Calculated properties

Task: estimate the PBE barriers and bonds in kinetic Monte Carlo result for a homoepitaxial Al(100) film grown at 100 ML/s, 540 K and −2% strain.
Answer: log10(island count per cm2) 12.29 and fraction of the seed layer still exposed at 1 ML 3.92 %

Task: estimate the PBE barriers and bonds in kinetic Monte Carlo result for Pd grown on Rh(100) at 418 K with a deposition rate of 0.02 ML/s.
Answer: log10(island count per cm2) 12.26 and fraction of the seed layer still exposed at 1 ML 13.7 %

Task: estimate the PBE barriers and bonds in kinetic Monte Carlo result for Ag grown on Pd(100) at 380 K with a deposition rate of 100 ML/s.
Answer: log10(island count per cm2) 12.86 and fraction of the seed layer still exposed at 1 ML 11.9 %

Q: What does PBE barriers and bonds in kinetic Monte Carlo give for the Pd epilayer grown at 0.05 monolayers/s on a (100)-oriented Pd substrate at 480 K?
A: The log10(island count per cm2) is 12.06 and the fraction of the seed layer still exposed at 1 ML is 4.85 %.

Task: estimate the PBE barriers and bonds in kinetic Monte Carlo result for Cu/Pd(100) (ε = −2%, T = 550 K, F = 6.2 ML/s).
Answer: log10(island count per cm2) 12.13 and fraction of the seed layer still exposed at 1 ML 0.551 %

Task: estimate the PBE barriers and bonds in kinetic Monte Carlo result for Rh on Rh(100), at 750 K and 30 ML/s.
Answer: log10(island count per cm2) 12.65 and fraction of the seed layer still exposed at 1 ML 7.57 %

Task: estimate the PBE barriers and bonds in kinetic Monte Carlo result for Au/Pd(100) (ε = −2%, T = 330 K, F = 0.3 ML/s).
Answer: log10(island count per cm2) 12.62 and fraction of the seed layer still exposed at 1 ML 4.87 %

Q: What does PBE barriers and bonds in kinetic Monte Carlo give for Cu on Cu(100), at 300 K and 0.02 ML/s?
A: The log10(island count per cm2) is 12.77 and the fraction of the seed layer still exposed at 1 ML is 10.1 %.